First-principles data

r2SCAN run on IrPt4Cu7Au2Ga2 [P2/m] finished: net magnetic moment μ = 0.0 μ_B/atom